gas-phase reaction Ca(mmp)2 → Ca(mmp) + mmp, mmp: 1-methoxy-2-methyl-2-propoxo; PBE0-D3(BJ); shortest Ca-O bond length to the leaving ligand in the reactant 2.129 Å; longest Ca-O(leaving ligand) distance in the reactant geometry 2.386 Å; summed Wiberg-Mayer bond order to the departing ligand 0.37; net Bader charge on the leaving group in the reactant -0.81 e; bond snapping energy (electronic, unrelaxed fragments) 471 kJ mol⁻¹